First-principles data

With rev-vdW-DF2, we obtain for the band of the B-O stretch of O bonded to B and Hf (mixed with the B-O stretch of OH bonded to B and Hf; B-O stretch of O bonded to B and Si; one mode per cell) at the reacting site after the step B-O-H* + HfCl4 → B-O-HfCl3* + HCl (earlier: BCl3 binds at O-H and loses Cl as HCl, then H2O replaces the grafted group's Cl with OH, releasing HCl (twice)) on α-cristobalite SiO2(101) with 4.9 single silanols per nm² (1.6 nm² cell) (remark: the product may have lower forms) a mean length of the stretching bonds of 1.354 Å.